Simulation summary

We ran DFT-r2SCAN on MoWN$_{2}$ [Pmm2] (uniaxial strain ε = -1% along [100]) (remark: doubtful: the average over energy may be far from the value at the Fermi level itself, and can even change the other way) and found that its density of states within about 0.2 eV of the Fermi level is 0.504 states/eV per atom.
We ran DFT-PBEsol on δ-WC (+2.4% shear deformation between [1$\bar{1}$00] and [11$\bar{2}$0]) and found that its density of states within about 0.2 eV of the Fermi level is 0.145 states/eV per atom, its energy relative to the unstrained cell is 4.218 meV/atom and its shear stress is 5.645 GPa.
We ran DFT (LDA) on Na$_{6}$CSe [P$\bar{6}$m2] and found that its density of states within about 0.2 eV of the Fermi level is 0.227 states/eV per atom.
When InP [P$\bar{6}$m2] is calculated with MS2, the density of states within about 0.2 eV of the Fermi level is 0.444 states/eV per atom, the mean Fermi velocity is 8.676 10⁵ m/s and the energy relative to the wurtzite structure is 415.7 meV/atom.